With r2SCAN meta-GGA, we obtain for the recoil ejection of F from the surface of rearranged form of bare monoclinic HfO2(001), then modified (O replaced by 2 F: 0.9 per nm²) (kick along the outward normal to the F atom, which has 2 F-Hf bonds to the surface and is outermost, 1.06 nm² cell at 0 K) (remark: not checked against measurements) an energy cost of removing a neutral fluorine atom with all atomic positions fixed of 7.38 eV.
Calculations on the recoil ejection of F from the surface of H-terminated Si(110) (initially one H per surface Si) with 2.4 H atoms per nm² replaced by F (outward normal impulse on an outermost fluorine atom bound to 1 surface silicon atom, 1.25 nm² simulation cell at 0 K) with r²SCAN+rVV10 on r²SCAN geometries (remark: the same calculation in r2SCAN missed its lab check on differences between elements' cohesive energies) yield an energy cost of removing a neutral fluorine atom with all atomic positions fixed of 5.84 eV.